First-principles data

r2SCAN+rVV10 predicts that a surface Ru atom (bonded to 9 Ru, and to C of the adsorbate; 1.2 Å below the adsorbate-free surface's top heavy atom) beside intact adsorbed CF3 on Ru(0001) with a quarter monolayer of atomic oxygen adsorbed at hcp hollows in a (2×2) arrangement (adsorption density 0.99 nm⁻²) has a shortest Ru–Ru bond length of 2.59 Å, a maximum Ru–Ru bond length of 2.71 Å and a Ru–C(ads) bond length of 2.12 Å.